Simulation summary

When In3RhSc4 (space group No. 123) is calculated with revTPSS, the calculated band gap is 0.00 eV.